Rh(C2H3N3)(H2O)5³⁺ (aq), octahedral, singlet, ligand bound by 1 ring N, protonated at ring N; ligand, in any protonation state: 1,2,4-triazole / B3LYP-D4/C-PCM with 12 explicit outer waters / mean Rh–N_ring bond distance 1.994 angstrom / mean Rh–O(aqua) distance 2.057 angstrom / H-bond count with outer waters (solute as donor) 11 / number of hydrogen bonds accepted from outer-sphere water molecules 3